First-principles data

According to CHGNet 0.3.0 (machine-learned potential), rhombohedral RhCo (space group R3̄m, #166) (under uniaxial strain of +2% in the [112̄0] direction) has a cell volume per atom of 12.8 A^3/atom. According to PBE, α-TiO ((001)-plane biaxial strain: -1%) has a longest O–neighbour distance in the first coordination sphere of 2.151 angstrom and an out-of-plane strain ε_⊥ for the (001) orientation of 0.761 %. At the PBE+D3(BJ) level, hexagonal WS₂ (space group P6₃/mmc, #194) ((0001)-plane biaxial strain: +1%) shows an out-of-plane strain ε_⊥ for the (0001) orientation of -0.312 %. According to PBE, monoclinic NaLi₂F₃ (space group P2/m, #10) (remark: doubtful: it includes the strain energy of another functional's geometry) has a ΔH_f of -2.79 eV atom⁻¹. At the PBEsol level, an isolated sheet of AlGa₂Sb₃Te₉ shows a DOS within ~0.2 eV of E_F of 0.228 states/eV per atom. At the PBE level, HgZnSiS4 (space group I-4) shows a total (electronic + ionic) dielectric constant of 12.4. According to r2SCAN, orthorhombic GeSi₂O₆ (space group C222, #21) (at 9 GPa) has a computed energy gap of 5.47 eV. At the PET-OMat-S (machine-learned potential) level, rhombohedral TaNb₃Co₈ (space group R3m, #160) shows a lowest optical phonon frequency at Γ (imaginary shown as negative) of 20.89 1/cm.